{"compound": "MgF2(110) facet", "system": "reaction Mg(CF3COO)* + F* → Mg vacancy + MgF(CF3COO)(g) at a top Mg atom (originally bonded to 5 F), 1.58 nm² cell", "method": "ωB97M-V//r²SCAN+rVV10", "remark": "not checked against measurements", "etch product desorption energy [eV]": 6.03}
{"compound": "fluorinated α-Al2O3(0001), θ(F) = 10.2 nm⁻²", "system": "reaction Al(CH3COO)2* + F* → Al vacancy + AlF(CH3COO)2(g) at a top Al atom (originally bonded to 3 F and 3 O), in a rebuilt form of the surface, 1.37 nm² cell", "method": "rev-vdW-DF2//r²SCAN+rVV10", "remark": "not checked against measurements; the surface has many rebuilt forms, and lower ones may exist", "etch product desorption energy [eV]": 5.49}
{"compound": "MnCl2(10-14) facet", "system": "reaction Mn(PEt3)* + 2 Cl* → Mn vacancy + MnCl2(PEt3)(g) at a top Mn atom (originally bonded to 5 Cl), 1.58 nm² cell", "method": "HSE06-D3(BJ)//r²SCAN+rVV10", "remark": "not checked against measurements", "etch product desorption energy [eV]": 3.24}
{"compound": "SnF4(001)", "system": "reaction Sn(NMe2)3* + F* → Sn vacancy + SnF(NMe2)3(g) at a top Sn atom (originally bonded to 6 F), 1.65 nm² cell", "method": "ωB97M-V//r²SCAN+rVV10", "remark": "not checked against measurements; a state may be metastable", "etch product desorption energy [eV]": 4.33}
{"compound": "FeCl2(10-14) facet", "system": "reaction Fe(hfac)* + Cl* → Fe vacancy + FeCl(hfac)(g) at a top Fe atom (originally bonded to 5 Cl), 1.50 nm² cell", "method": "RPBE//r²SCAN+rVV10", "remark": "not checked against measurements; includes a rearrangement of the surface; its electronic state is in doubt; the vacancy's form may be peculiar to r2SCAN+rVV10", "etch product desorption energy [eV]": -0.85}
{"compound": "InF3(01-12)", "system": "reaction In(CF3COO)3* → In vacancy + In(CF3COO)3(g) at a top In atom (originally bonded to 6 F), 1.17 nm² cell", "method": "RPBE//r²SCAN+rVV10", "remark": "not checked against measurements; a state may be metastable", "etch product desorption energy [eV]": 0.51}
{"compound": "δ-ZnCl2(100)", "system": "reaction Zn(SMe2)2* + 2 Cl* → Zn vacancy + ZnCl2(SMe2)2(g) at a top Zn atom (originally bonded to 4 Cl), 1.82 nm² cell", "method": "RPBE//r²SCAN+rVV10", "remark": "not checked against measurements; a state may be metastable", "etch product desorption energy [eV]": -0.12}
{"compound": "fluorinated monoclinic HfO2(-111), with 18.3 F per nm²", "system": "reaction Hf(OiPr)2* + 2 F* → Hf vacancy + HfF2(OiPr)2(g) at a top Hf atom (originally bonded to 6 F; already out on the surface, 6.3 Å from its lattice site), in a rebuilt form of the surface, 1.31 nm² cell", "method": "ωB97M-V//r²SCAN+rVV10", "remark": "not checked against measurements; includes a rearrangement of the surface; the surface has many rebuilt forms, and lower ones may exist; the surface is metastable, as it has a lower form", "etch product desorption energy [eV]": 3.36}